DFT results

HfO2 [Pca21], Ta on Hf's site next to Zr on Hf's site, charge -1, spin 1, about C1 symmetry, nucleus: O with 2 Hf at 2.03 to 2.10 Å and 1 Zr at 2.16 Å, 3.56 Å from the atom with the most spin by r2SCAN on HSE06 geometries (remark: the electron may be partly the host's own) => C$_{Q}$(¹⁷O) 1.50 MHz, Voronoi spin population of the atom 0.030 electrons